Calculated properties

Task: estimate the r²SCAN result for tetragonal Ca4Au3Ge [I4/mmm, No. 139].
Answer: plasma frequency 4.08 eV, Fermi velocity vF (rms) 5.80 ×10⁵ m/s, interconnect figure of merit ρλ 18.9 ×10⁻¹⁶ Ω m², ωp,min 2.52 eV, largest intraband plasma frequency 4.67 eV and ρλ product along the best axis 14.7 ×10⁻¹⁶ Ω m²

Task: estimate the r²SCAN result for Gd3Mg3CuAl2 [P-62m].
Answer: plasma frequency 2.21 eV, Fermi velocity vF (rms) 3.26 ×10⁵ m/s, interconnect figure of merit ρλ 37.7 ×10⁻¹⁶ Ω m², ωp,min 1.40 eV, largest intraband plasma frequency 3.28 eV and ρλ product along the best axis 18.7 ×10⁻¹⁶ Ω m²

Task: estimate the r²SCAN result for cubic SrMgCu4 [F-43m, No. 216].
Answer: plasma frequency 4.53 eV, Fermi velocity vF (rms) 4.25 ×10⁵ m/s and interconnect figure of merit ρλ 11.7 ×10⁻¹⁶ Ω m²

Task: estimate the r²SCAN result for monoclinic Ba4EuPd3O12 [C2/m, No. 12].
Answer: plasma frequency 0.27 eV, Fermi velocity vF (rms) 0.71 ×10⁵ m/s, interconnect figure of merit ρλ 520 ×10⁻¹⁶ Ω m², ωp,min 0.18 eV, largest intraband plasma frequency 0.38 eV and ρλ product along the best axis 301 ×10⁻¹⁶ Ω m²

Q: What does r²SCAN give for tetragonal Sr2Au3InGa4 [P-4m2, No. 115]?
A: The plasma frequency is 5.16 eV, the Fermi velocity vF (rms) is 7.54 ×10⁵ m/s, the interconnect figure of merit ρλ is 14.4 ×10⁻¹⁶ Ω m², the ωp,min is 4.07 eV, the largest intraband plasma frequency is 5.62 eV and the ρλ product along the best axis is 11.7 ×10⁻¹⁶ Ω m².

Task: estimate the r²SCAN result for LaY2Cu3 [P4/mmm].
Answer: plasma frequency 4.93 eV, Fermi velocity vF (rms) 5.50 ×10⁵ m/s, interconnect figure of merit ρλ 11.6 ×10⁻¹⁶ Ω m², ωp,min 4.13 eV, largest intraband plasma frequency 5.28 eV and ρλ product along the best axis 10.2 ×10⁻¹⁶ Ω m²

Q: What does r²SCAN give for cubic SrPt4Sn12 [Im-3, No. 204]?
A: The plasma frequency is 3.10 eV, the Fermi velocity vF (rms) is 4.56 ×10⁵ m/s and the interconnect figure of merit ρλ is 26.6 ×10⁻¹⁶ Ω m².

Task: estimate the r²SCAN result for monoclinic Fe4Pd5Pt2 [C2/m, No. 12].
Answer: plasma frequency 4.74 eV, Fermi velocity vF (rms) 4.51 ×10⁵ m/s, interconnect figure of merit ρλ 12.7 ×10⁻¹⁶ Ω m², ωp,min 4.45 eV, largest intraband plasma frequency 4.96 eV and ρλ product along the best axis 11.3 ×10⁻¹⁶ Ω m²

Q: What does r²SCAN give for tetragonal Ti4N3 [I4/mmm, No. 139]?
A: The plasma frequency is 3.82 eV, the Fermi velocity vF (rms) is 3.35 ×10⁵ m/s, the interconnect figure of merit ρλ is 13.2 ×10⁻¹⁶ Ω m², the ωp,min is 3.42 eV, the largest intraband plasma frequency is 4.01 eV and the ρλ product along the best axis is 12.0 ×10⁻¹⁶ Ω m².

Q: What does r²SCAN give for orthorhombic ScHf2NiIr2Al3 [Amm2, No. 38]?
A: The plasma frequency is 3.76 eV, the Fermi velocity vF (rms) is 4.39 ×10⁵ m/s, the interconnect figure of merit ρλ is 16.4 ×10⁻¹⁶ Ω m², the ωp,min is 2.39 eV, the largest intraband plasma frequency is 5.48 eV and the ρλ product along the best axis is 8.21 ×10⁻¹⁶ Ω m².

Q: What does r²SCAN give for orthorhombic Cu7Ag [Cmmm, No. 65]?
A: The plasma frequency is 8.57 eV, the Fermi velocity vF (rms) is 11.0 ×10⁵ m/s, the interconnect figure of merit ρλ is 7.53 ×10⁻¹⁶ Ω m², the ωp,min is 8.35 eV, the largest intraband plasma frequency is 8.88 eV and the ρλ product along the best axis is 6.79 ×10⁻¹⁶ Ω m².

Task: estimate the r²SCAN result for BaPt2In2 [I4/mmm].
Answer: plasma frequency 4.54 eV, Fermi velocity vF (rms) 7.12 ×10⁵ m/s, interconnect figure of merit ρλ 17.8 ×10⁻¹⁶ Ω m², ωp,min 3.54 eV, largest intraband plasma frequency 4.97 eV and ρλ product along the best axis 15.2 ×10⁻¹⁶ Ω m²